## OSb3Te3 (space group No. 176)
DFT-HSE06 results
calculated band-gap energy: 0.00 eV

## Co2N (space group Pnnm)
HSE12 results
calculated band-gap energy: 0.00 eV

## ordered Ga0.4Sc0.6N (space group No. 12), +1% biaxial strain in the (010) plane
DFT-HSE06 results
calculated band-gap energy: 2.23 eV

## L10 RhTi
r2SCAN+SOC results
calculated band-gap energy: 0.00 eV
measured: RhTi (phase not stated): band gap = 0 eV (a metal, no gap)

## As2S3Sb4Te (space group No. 8), +1.6% uniaxial strain along [010], other dimensions held
TM results
calculated band-gap energy: 0.29 eV

## GeLa4O10Zr (space group No. 38)
DFT (LDA) results
calculated band-gap energy: 2.84 eV

## V10Cr intermetallic (space group No. 12)
DFT-HSE06 results
remark: doubtful: it relaxed to a cell whose proportions differ from the given one's by over 8%
calculated band-gap energy: 0.00 eV

## rhodium silver germanide Rh2AgGe (space group No. 221)
DFT-HSE06 results
calculated band-gap energy: 0.00 eV

## CrTi3C2N2 (space group P3m1), on the lattice of CrMo3C2N2
r2SCAN+rVV10 results
calculated band-gap energy: 0.00 eV

## iron indium germanide Fe6InGe (space group No. 123), +4.5% shear strain between [110] and [001]
DFT-HSE06 results
remark: doubtful: it relaxed to a cell whose proportions differ from the given one's by over 8%
calculated band-gap energy: 0.00 eV

## GeMgO4Zn (space group No. 8)
DFT-PBEsol results
calculated band-gap energy: 1.91 eV

## Cd3SSe2 (space group No. 156), +3.6% uniaxial strain along [0001]
DFT-r2SCAN results
calculated band-gap energy: 0.96 eV